{"compound": "monoclinic Zn3CdS3Se", "space_group": "Cm, no. 8", "method": "DFT (PBE)", "remark": "doubtful: it includes the strain energy of another functional's geometry", "formation energy [eV per atom]": -0.71}